Computed values

At the r2SCAN + SOC level, conduction electrons in K2(OH)Br in P21/m shows a highest power factor over relaxation time (300 K) of 2.7 ×10¹⁰ W/(m K² s), a highest power factor over relaxation time (600 K) of 7.5 ×10¹⁰ W/(m K² s) and a highest power factor over relaxation time (900 K) of 14 ×10¹⁰ W/(m K² s).

According to HSE06 + SOC, holes in the valence band of Ag2SnTeS2 in Imm2 has a Seebeck coefficient at 300 K (doping 1e+18 per cm³) of 456 μV/K, a Seebeck coefficient at 300 K (doping 1e+19 per cm³) of 265 μV/K, a Seebeck coefficient at 300 K (doping 1e+20 per cm³) of 115 μV/K and a Seebeck coefficient at 300 K (doping 1e+21 per cm³) of 40 μV/K.

At the r2SCAN+U level, double perovskite Y2NiRuO6 (temperature: 600 K) shows a frequency below which heat is carried in 100 nm grains (50%) of 80 cm-1 and a frequency below which heat is carried in 100 nm grains (90%) of 274 cm-1.

According to r²SCAN, ordered TiGe0.5Si1.5 in C2221 (temperature: 300 K) (remark: metallic, and in good metals electrons carry most of the heat; the lattice part leaves out scattering by electrons, so may be too high) has an electronic thermal conductivity by Wiedemann Franz at 300 K of 58 W/(m K), a lattice thermal conductivity (a) of 9.8 W/(m K), a lattice thermal conductivity (b) of 11 W/(m K) and a lattice thermal conductivity (c) of 13 W/(m K).